## amorphous InGaZnO4, nearest metal to an H on metal at an O vacancy holding one H (charge -1; with two electrons trapped on metals)
HSE06 on r²SCAN geometries results
remark: such values missed their lab check; a learned potential made the glass; some sites may ionize in a larger cell; some sites include a lasting rearrangement of the glass; most sites are probably less stable than at charge +1
mean abs(C_Q) of ⁶⁷Zn for 15 sites with Zn as that atom: 21.4 MHz
smallest magnitude of C_Q = e²qQ/h for ⁶⁷Zn among 15 sites where the species is Zn: 13.3 MHz
unsigned ⁶⁷Zn QCC (C_Q), max. over 15 Zn sites: 31.8 MHz
1σ variation over 15 Zn sites in the unsigned ⁶⁷Zn NMR quadrupolar coupling C_Q: 4.9 MHz
size of the quadrupole coupling C_Q of ⁶⁷Zn (mean over the 12 sites where it's bonded to 3 O and 1 H): 21.3 MHz
size of the quadrupole coupling C_Q of ⁶⁷Zn (mean over the 3 sites where it's bonded to 4 O and 1 H): 21.6 MHz

## amorphous In-Zn-O with In:Zn = 1:1, nearest metal to an H on metal at interstitial H (charge -1)
r2SCAN results
remark: such values missed their lab check; a learned potential made the glass; some sites may ionize in a larger cell; some sites include a lasting rearrangement of the glass; most sites probably have a lower form
mean abs(C_Q) of ⁶⁷Zn for 10 sites with Zn as that atom: 18.8 MHz
smallest magnitude of C_Q = e²qQ/h for ⁶⁷Zn among 10 sites where the species is Zn: 8.6 MHz
unsigned ⁶⁷Zn QCC (C_Q), max. over 10 Zn sites: 34.5 MHz
1σ variation over 10 Zn sites in the unsigned ⁶⁷Zn NMR quadrupolar coupling C_Q: 6.8 MHz
size of the quadrupole coupling C_Q of ⁶⁷Zn (mean over the 7 sites where it's bonded to 3 O and 1 H): 19.5 MHz
size of the quadrupole coupling C_Q of ⁶⁷Zn (mean over the 3 sites where it's bonded to 4 O and 1 H): 17.3 MHz